First-principles data

formula  space group  case  functional  remark  result
In6GaBi2  C2/m  -  HSE06 hybrid DFT  -  density of states within about 0.2 eV of the Fermi energy 0.367 states/eV per atom
Mg2Ir2Si  P4/mbm  (100) surface, 9.1 Å film  TM  doubtful  density of states within about 0.2 eV of the Fermi energy 0.495 states/eV per atom
GaRhRuZr(1 1 0)  F-43m  6.6 Å film  r2SCAN+SOC  -  density of states within about 0.2 eV of the Fermi energy 0.612 states/eV per atom
AuPd2Pt(11-20)  R-3m  11.1 Å film  optB88-vdW  -  density of states within about 0.2 eV of the Fermi energy 1.542 states/eV per atom
Y3PTe2  P-3m1  (10-10) surface, 14.3 Å film  HSE06 hybrid DFT  -  density of states within about 0.2 eV of the Fermi energy 0.370 states/eV per atom
CoSe2  P-3m1  sheet, 1 layer  TM  -  density of states within about 0.2 eV of the Fermi energy 0.733 states/eV per atom
Al5Cu3NiCo(1 1 0)  P4mm  4.1 Å film  DFT (PBEsol)  -  density of states within about 0.2 eV of the Fermi energy 0.544 states/eV per atom; maximum local spin moment 0.300 Bohr magnetons
SnTe3  P4/nmm  (100) surface, 4.4 Å film  PBEsol+D3  doubtful  density of states within about 0.2 eV of the Fermi energy 0.267 states/eV per atom
HfBe2(11-20)  P6/mmm  3.8 Å film  DFT (PBEsol)  -  density of states within about 0.2 eV of the Fermi energy 1.159 states/eV per atom
Al3Ga2CuY3(10-10)  P-62m  17.9 Å film  HSE06 hybrid DFT  -  density of states within about 0.2 eV of the Fermi energy 0.320 states/eV per atom
Al4Cu2Ti3  C2/m  -  DFT-LDA  -  density of states within about 0.2 eV of the Fermi energy 0.640 states/eV per atom
Co4Fe  -  thin film exposing the (0001) face, about 8 Å thick ({111} on the underlying cubic axes), with Mn for the outermost Co  DFT (PBEsol)  -  density of states within about 0.2 eV of the Fermi energy 0.882 states/eV per atom; near-EF spin polarization -57.64 %; maximum local spin moment 3.784 Bohr magnetons
Li3YAs2  -  (10-10) film, about 11 Å thick (on the ordered crystal's own axes), with In for the outermost Li  r2SCAN meta-GGA  -  density of states within about 0.2 eV of the Fermi energy 0.238 states/eV per atom
Al3Fe4Si  P4/mmm  -  DFT (PBEsol)  -  density of states within about 0.2 eV of the Fermi energy 0.954 states/eV per atom; near-EF spin polarization -49.82 %; shear modulus (VRH average) 122.7 GPa; polycrystalline Young's modulus (Hill) 307.2 GPa; elastic modulus C11 327.3 GPa; elastic modulus C12 151.7 GPa
MgPtIn  F-43m  (110) surface, 11.1 Å film  HSE06 hybrid DFT  -  density of states within about 0.2 eV of the Fermi energy 0.420 states/eV per atom
Ru2TaGe(1 0 0)  I4/mmm  4.1 Å film  r2SCAN+SOC  -  density of states within about 0.2 eV of the Fermi energy 0.821 states/eV per atom
In4GeS3  Pmmn  (100) surface, 8.3 Å film  DFT-LDA  -  density of states within about 0.2 eV of the Fermi energy 0.495 states/eV per atom
In5Y4Sr(1 0 1)  P4/mmm  11.1 Å film  mBEEF  doubtful  density of states within about 0.2 eV of the Fermi energy 0.755 states/eV per atom
AlMnCrTi(1 1 0)  F-43m  4.2 Å film  rMS-RPBEl  doubtful  density of states within about 0.2 eV of the Fermi energy 0.696 states/eV per atom; near-EF spin polarization -17.71 %; maximum local spin moment 3.298 Bohr magnetons
Ga6Au3Sr2(10-10)  P-62m  13.6 Å film  r2SCAN meta-GGA  -  density of states within about 0.2 eV of the Fermi energy 0.356 states/eV per atom
Mg5Zn  P4/mmm  (110) surface, 4.5 Å film  rev-vdW-DF2  -  density of states within about 0.2 eV of the Fermi energy 0.622 states/eV per atom
ZrNb2C2  Immm  -  r2SCAN+SOC  -  density of states within about 0.2 eV of the Fermi energy 0.298 states/eV per atom
GeSiC(1 0 0)  I-4m2  8.3 Å film  DFT (PBEsol)  -  density of states within about 0.2 eV of the Fermi energy 0.220 states/eV per atom
ZnAu2Y3(1 1 0)  P4/mmm  10.1 Å film  DFT (PBEsol)  -  density of states within about 0.2 eV of the Fermi energy 0.763 states/eV per atom